DFT results

We ran r2SCAN on zinc-blende ZnS (F-43m) and found that its net spin moment is 0.0 Bohr magnetons per atom.
We ran r2SCAN on Zr4TiN5 (R-3m) and found that its net spin moment is 0.0 Bohr magnetons per atom.
We ran PBEsol on Co2Ge (Pnma) and found that its net spin moment is 0.3 Bohr magnetons per atom.
We ran r2SCAN on Cd4OS3 (P-43m) and found that its net spin moment is 0.0 Bohr magnetons per atom.
We ran r2SCAN on TmGaO3 (Pnma) (remark: 4f moments left out) and found that its net spin moment is 0.0 Bohr magnetons per atom.
When Li2MgHfS4 (I-4m2) is calculated with r²SCAN+rVV10, the net spin moment is 0.0 Bohr magnetons per atom.
We ran r2SCAN on Sc5CS4 (I4/m) and found that its net spin moment is 0.0 Bohr magnetons per atom.
When In5Se5Br (Pmn21) is calculated with r²SCAN+rVV10, the net spin moment is 0.0 Bohr magnetons per atom.
We ran r2SCAN on Ti3WC4 (Pm-3m) and found that its net spin moment is 0.0 Bohr magnetons per atom.
When SnO2 (I-42d) is calculated with r2SCAN, the net spin moment is 0.0 Bohr magnetons per atom.
We ran r²SCAN+rVV10 on TlIn5S8 (Cm) and found that its net spin moment is 0.0 Bohr magnetons per atom.
We ran r2SCAN on Ruddlesden-Popper Ba2PbO4 (I4/mmm) and found that its net spin moment is 0.0 Bohr magnetons per atom.